Simulation summary

| compound | space group | system | theory | remark | result |
|---|---|---|---|---|---|
| Bi2InS4Cl | C2/m | Pb substituting for Bi, 1 in 6 | HLE17 | - | net μ$_{spin}$ per cell 0.995 μ_B; highest spin moment of any atom 0.155 μ_B |
| tetragonal InLa$_3$Mg$_2$ | P4/mmm, no. 123 | - | MS-B86bl | - | mean density of states in a window of roughly ±0.2 eV centred on E$_F$ 1.169 states/eV per atom |
| monoclinic TiCu$_4$GeSe$_6$ | Cm, no. 8 | - | DFT-PBEsol | doubtful: it relaxed to a cell whose proportions differ from the given one's by over 8% | enthalpy of formation -0.37 eV per atom |
| monoclinic SnGe$_5$ | P2$_1$/m, no. 11 | (0 1 0) facet, 8.2 Å film with H-terminated surfaces | DFT-HSE06 | doubtful: it includes the strain energy of another functional's geometry | excess energy per unit surface area vs. the bulk and free H$_2$ molecules 0.287 J/m2 |
| tetragonal lithium chloride | P4$_2$/mnm, no. 136 | (1 0 1) facet, 10.1 Å thick film | DFT-PBEsol | - | electron affinity χ 1.74 eV |
| hexagonal In$_3$RuY$_2$ | P6$_3$/mmc, no. 194 | (10-10) facet, 15.0 Å thick film | DFT-PBEsol | - | mean density of states in a window of roughly ±0.2 eV centred on E$_F$ 0.731 states/eV per atom |
| cubic PtMgAs | F-43m, no. 216 | (1 1 0) facet, 10.7 Å thick film | DFT-HSE06 | - | calculated bandgap energy 0.00 eV |
| cubic GaZnPdRu | F-43m, no. 216 | (1 1 0) facet, 8.5 Å thick film | DFT-PBEsol | - | surface energy 1.83 J/m2 |
| hexagonal AgMg$_3$Ca$_2$ | P6$_3$/mmc, no. 194 | (10-10) facet, 10.5 Å thick film | r2SCAN+D4 | - | work function 3.09 eV |
| V5Al2 | C2/m | (100) surface, 4.6 Å film | DFT-HSE06 | doubtful: it includes the strain energy of another functional's geometry | surface energy 2.55 J/m2 |
| triclinic BiPd$_8$Pt$_2$ | P-1, no. 2 | neutral platinum vacancy (VPt), cell size N$_{atoms}$ = 33 | r2SCAN+SOC | - | mean density of states in a window of roughly ±0.4 eV centred on E$_F$ 1.110 states/eV per atom |
| monoclinic Tl$_5$LaTe$_4$ | C2/m, no. 12 | (0 1 0) facet, 9.2 Å thick film | N12 | - | calculated smallest direct gap 1.154 eV |